Computed values

At the HSE03 level, Au<sub>4</sub>V in I4/mmm (+3% (001) biaxial strain) shows a density of states within about 0.2 eV of the Fermi level of 0.479 states/eV per atom, an energy relative to the unstrained cell of 9.926 meV/atom and a mean in-plane stress, positive in tension of 2.991 GPa. According to rVV10, H<sub>3</sub>I<sub>3</sub>Se<sub>3</sub>TiZr<sub>2</sub> in Cm has a formation energy of -1.0 eV/atom. According to HSE06+D3(BJ), As<sub>2</sub>Cl<sub>2</sub>SSe in Pm has a volume of 23 Å³/atom. According to PBEsol+D3(BJ), O<sub>3</sub>Te in P6<sub>3</sub>22 has a computed smallest direct gap of 0.301 eV.